{"formula": "bare (-111) surface of monoclinic ZrO2", "case": "surface Zr atom (bonded to 6 O, and to Cl of the adsorbate; 1.1 Å below the adsorbate-free surface's top heavy atom; one of 2 alike) beside intact adsorbed SiHCl3, coverage 0.75 per nm²", "xc": "PBEsol ΔSCF on r²SCAN+rVV10 geometries", "remark": "its lab check passed, but had no case like this; its calibration, in a metal, may not carry over; at best metastable, as a reacted form is lower; less sure for a transition metal in a compound", "core-level Zr 3d5/2 binding energy (from the vacuum level of the adsorbate-free surface, calibrated to one measured line) [eV]": 186.50}